compound	symmetry	system	theory	remark	result
reaction Ir(hfac)(CO)2(g) + 3/2 HCHO(g) → Ir(s) + 2 CF3CHO(g) + 1/2 C2H4(g) + 7/2 CO(g)	-	hfac: hexafluoroacetylacetonate	RPBE//rev-vdW-DF2	this method missed its lab check, putting depositions too far uphill	ΔE_elec of reaction 2.23 eV; free energy change of the reaction at 200 °C, 1 bar of each gas -0.82 eV; free energy change of the reaction at 300 °C, 1 bar of each gas -1.41 eV; free energy change of the reaction at 400 °C, 1 bar of each gas -1.98 eV
TiC	Fm-3m	interstitial S, most stable site, S taken from H2S with release of H2	r2SCAN+rVV10 on rescaled r2SCAN geometries	not checked against measurements; the lowest interstitial has a host atom off its site, which may take a high barrier to reach; in the undisturbed crystal it would dissolve less, bind to vacancies much more strongly and perhaps move faster	E_sol (no ZPE) 3.15 eV; solution energy E_sol with r²SCAN ZPE 3.10 eV
the gas-phase ligand exchange Cu(iPr-amd) + BCl3 → CuCl + BCl2N(C(CH3)(NCH(CH3)2))(CH(CH3)2)	-	iPr-amd: N,N'-diisopropylacetamidinate	PW6B95-D3(BJ)//ωB97X-D3(BJ)	not checked against measurements	298 K reaction enthalpy -129.3 kJ mol⁻¹
Nb4N3	I4/mmm	dissolved Ir, rich limits set by the pure elements or spontaneous vacancies, ignoring other compounds	optB86b-vdW on r2SCAN geometries	the same calculation in r2SCAN missed its lab check; this route is in doubt	equilibrium Ea for Nb-vacancy-assisted diffusion from the ground-state site, Nb-rich 5.03 eV; equilibrium activation energy Q for diffusion via Nb vacancies in the N-rich limit, measured from its lowest-energy site 3.01 eV
normal, non-defective Si-O bond near the interface of HfO2/SiO2 on silicon(110)	-	1.0 Å into the amorphous SiO2 from interface 1, the upper (110) face of Si against SiO2, total charge 0, reaction: among the atoms of Si-O + H2, a step that breaks H-H and forms O-H and Si-H	RPBE	one path at one site in one model; may include a change elsewhere in the stack; the reactants have a lower arrangement; not checked against measurements	EFS − EIS 0.72 eV
tetragonal AlTiN2	I41/amd	substitutional Rh impurity at the Al site, an ordered alloy	r2SCAN	not checked against measurements	solution energy of Rh relative to bulk Rh and bulk Al 4.12 eV
gas-phase proton-transfer reaction SiCl2(OH)2 + H2O → SiCl(OH)3 + HCl	-	-	ωB97X-D3(BJ)	-	Si-O bond length in the first product (bond formed by the reaction) 1.62 Å; MBO(Si–O) for the new bond in the first product 1.29; q_Si (Hirshfeld, product 1) 0.52 e; r(H–Cl) for the bond formed in the second product 1.28 Å; H–Cl Mayer bond order in the second product (new bond) 0.99
amorphous In-Ga-Zn oxide (In:Ga:Zn = 1:2:1)	-	Ga atom (bonded to 4 O; 3.01 Å from the defect) at an O vacancy holding one H (charge +1; as H on metal; the missing O was bonded to 2 Ga and 1 Zn; nearest metals Ga at 1.7 Å, Zn at 2.2 Å, Ga at 2.9 Å, Ga at 3.0 Å and Zn at 3.3 Å)	r2SCAN	such values missed their lab check; a learned potential made the glass; includes a lasting rearrangement of the glass	gallium-71 quadrupolar coupling C_Q -20.4 MHz; ηQ 0.66
InAlP2	P-4m2	interstitial Na	DD-RSH-CAM	a lower state may be missing; this method missed its lab check	highest stable defect charge state 1 e; q_min (lowest stable charge state) 0.00 e
a single Co adatom on Cu(100) with Bi in a quarter of its top layer	-	-	PBEsol	the same calculation in r2SCAN+rVV10 missed its lab check on metal adatoms; the adatom is metastable, as it's lower once it enters or rearranges the surface; the added element's arrangement is assumed	ΔE_ads from the free atom (negative = exothermic) -3.259 eV
4H-SiC(000-1) surface with each topmost C atom terminated by one H atom	-	etch step (*Si)3CH + NF2(g) → (*Si)3C• + NHF2(g) (NF2• taking H), 0.98 nm² cell	rev-vdW-DF2//r2SCAN+rVV10	not checked against measurements; on the hexagonally stacked one of this polytype's two terraces	adsorption energy ΔE_ads of the unreacted species (more negative = more strongly bound) -0.17 eV; overall reaction energy (isolated reactants to isolated products) 1.08 eV
monoclinic zirconia	P21/c	substitutional Rh impurity at the Zr site, charge -2, spin 1/2, about C1 symmetry, nucleus: Zr with 7 O at 1.98 to 2.27 Å, 3.26 Å from the atom with the most spin	PBEsol on HSE06 geometries	hardly checked against measurements for such a metal; this charge is never the stable one; the isotropic part is numerically unsure by about 3 MHz; the isotropic part lacks core polarization	⁹¹Zr Fermi contact term A_iso 2.60 MHz
B_Si at the Σ9 (221)[1-10] STGB in fluorite-type CoSi2	-	0.79 solute atoms per nm²	PBEsol + Landauer transport	the same calculation in r2SCAN missed its lab check on pure metals' clean boundaries; may not be converged	solute contribution to the specific grain boundary resistance -0.030 fΩ m²; resistance-area product 1.86 fΩ m²; electron reflection coefficient R (mean) 60.4 %; Landauer–Büttiker conductance per unit area 0.3245 ×10¹⁵ S/m²
an N dangling bond (backed by two Si and one Ga) near the interface of Si3N4 on the polar faces of GaN	-	1.3 Å into the amorphous Si3N4 from interface 1, the Ga face, (0001), of GaN against Si3N4	r2SCAN	one site in one model; one charge is only metastable; the glass itself may hold the carrier; the carrier is trapped on other atoms nearby; involves a charge at which the stack's own anions bond to each other; the same calculation in HSE06 missed its lab check	(+1/0) charge transition level above the VBM of GaN 0.27 eV
orthorhombic (Pca2_1) Hf0.5Zr0.5O2(001) ferroelectric capacitor with Mo(110) electrodes at zero bias	-	8 cation planes thick, ordered alloy, bcc Mo strained to fit the film, abrupt single-domain model, polarization counted from cubic fluorite, polarized from bottom to top, with one added O atom between cation planes 6 and 7 from the bottom, one per 79 Å², neutral cell	LDA on r2SCAN+rVV10 geometries	not checked against measurements; includes a change in the film far from the defect	energy to add one O relative to O2 at 0 K, uncorrected -2.24 eV
O/InP(110) with 12.2 O atoms nm⁻² adsorbed on the originally clean surface	-	1.47 nm² cell	HSE06//r2SCAN+rVV10	a rebuilt layer, which a real surface needn't reach; r2SCAN+rVV10 missed its lab check on level shifts	ΔV_vac relative to the unmodified surface, referenced to the bulk-like potential in the slab interior 0.41 eV
cubic BN (F-43m) with S/(S+N) = 1.56% (1.3×10²¹ cm⁻³)	-	periodic array of neutral dopants, at the undoped r2SCAN lattice, no spin-orbit coupling	TASK on r2SCAN geometries	not checked against measurements	ratio of doped to pristine band group velocity at the Fermi level, with supercell folding corrected for 0.97; spectral weight of the unfolded band at the Fermi surface 97 %; S band character at EF 5.8 %; projected weight of the undoped band on the atom to be replaced, at the Fermi surface 0.6 %
atomic H adsorbed on Ni/Si-terminated NiSi(111) precovered with 1.9 (EtCp) per nm²	-	1.54 nm² cell	rev-vdW-DF2	-	minimum adsorbate–surface H–Si distance 1.51 Å
aqueous-phase [VO(C2H4NO2)(H2O)3]+	-	distorted octahedral, doublet, ligand bound by 1 amine N and 1 carboxyl O; ligand, in any protonation state: glycinate	B3LYP-D4/C-PCM with no outer waters	-	d(O–H) of the most positively charged hydrogen 0.972 Å; ZPE 390.7 kJ mol⁻¹; vanadium coordination number (CN) 6
gas-phase proton-transfer reaction WCl4I + HI → WCl3I2 + HCl	-	-	ωB97X-D3(BJ)	-	r(H–Cl) for the bond formed in the second product 1.28 Å; H–Cl Mayer bond order in the second product (new bond) 0.99
hydroxylated α-Al2O3(0001), with 5.1 terminal OH and 5.1 bridging OH per nm²	-	surface Al atom (bonded to 3 O, and to Cl of the adsorbate; 1.7 Å below the adsorbate-free surface's top heavy atom) beside reacted SiMe3Cl (split into C3H9Si (on O) and Cl (on Al)), coverage 0.73 per nm²	r2SCAN on r2SCAN+rVV10 geometries	other products may be lower	ground-state q_Bader(Al) 2.46 e; Bader charge of Al with the core hole (hole charge included) 2.88 e
rhombohedral ZnInGaO4 (indium gallium zinc oxide)	R3m	substitutional Sr impurity at the Ga site, ordered model, charge -1, no free-carrier scattering, 1e20 defects/cm³, averaged over directions	r2SCAN + T-matrix and Boltzmann transport	this method missed its lab check on dopants that give free carriers; the defect's scattering is probably a little low; the real, disordered material conducts heat much less well; probably a little high, from the phonon mesh	lattice thermal conductivity suppression (1 − κL/κL,0) at room temperature 24 %; excess thermal resistivity at room temperature 13 m K/kW
hydroxylated monoclinic HfO2(-111) with 2.3 singly coordinated and 2.3 bridging OH groups per nm²	-	one impact of a neutral 25 eV Ar atom, incident along the normal, on a line that passes 0.89 Å from O 1.8 Å below the top and 1.97 Å from O 1.3 Å below the top, slab at 0 K	PBEsol on r2SCAN geometries	not checked against measurements; one trajectory, not a mean; too near zero to tell its sign	net energy change of the relaxed slab plus any departed species at rest, relative to the pristine slab and the free projectile 0.25 eV
Ru(PF3)2 on P-precovered (6.2 P/nm²) Ru/Si-terminated CsCl-type RuSi(110)	-	0.97 nm² cell	rev-vdW-DF2	the surface itself rearranges; the layer rearranges into a higher form than its reference, and a lower one may exist	minimum adsorbate–surface Ru–P distance 2.30 Å; minimum adsorbate–surface Ru–Si distance 2.57 Å; nearest-neighbor distance from adsorbate Ru to surface Ru 2.77 Å; maximum Ru-P bond length within the adsorbate 2.22 Å; maximum F-P bond length within the adsorbate 1.58 Å